Y<sub>2</sub>CoNi<sub>4</sub>Si<sub>3</sub> [P-4m2] was studied in GGA-PBEsol, where its total magnetic moment per atom equals 0.2 μ_B/atom.
Within M08-HX, RbMgCrI<sub>6</sub> [P312] is found to have a total magnetic moment per atom of 0.3 μ_B/atom.
MgNi<sub>2</sub>Ga [Fm-3m] (cell parameters taken from MgPd<sub>2</sub>Ga) was studied in WC (remark: doubtful), where its total magnetic moment per atom equals 0.0 μ_B/atom.
ScMn<sub>2</sub>B<sub>6</sub> [Immm] (AFM, alternating (010) planes) was studied in MS1, where its total magnetic moment per atom equals 0.0 μ_B/atom.
Within r²SCAN, FeAu<sub>7</sub> [I4/mmm] is found to have a total magnetic moment per atom of 0.0 μ_B/atom.
Within r²SCAN, Zr<sub>2</sub>FeIn<sub>3</sub> [P6<sub>3</sub>/mmc] (cell parameters taken from Zr<sub>2</sub>FeAl<sub>3</sub>) is found to have a total magnetic moment per atom of 0.4 μ_B/atom.
Co<sub>3</sub>IrN [Pm-3m] was studied in HSE06, where its total magnetic moment per atom equals 1.4 μ_B/atom.
Within GAM, CoBiO [R-3m] is found to have a total magnetic moment per atom of 0.9 μ_B/atom.